| compound | space group | functional | volume [Å3/atom] |
|---|---|---|---|
| CdHgTe2 | P3m1 | PBEsol | 34.5 |